crystal, case, functional, remark, electric quadrupole coupling constant C_Q of the O-17 nucleus [MHz], EFG asymmetry parameter η
amorphous InGaZnO4 of low density (5.53 g/cm³), "O atom (neighbours Ga at 1.85 Å (which has 4 O), Ga at 1.88 Å (4 O), Zn at 2.05 Å (5 O); 2.61 Å from the defect) at interstitial H (charge -1; as H on metal; nearest metals Ga at 1.7 Å, Ga at 2.0 Å, Zn at 2.9 Å, Ga at 2.9 Å and Ga at 3.4 Å)", LAK on r²SCAN geometries, such values missed their lab check; a learned potential made the glass; usually not the lowest form at this charge; includes a lasting rearrangement of the glass, 4.03, 0.49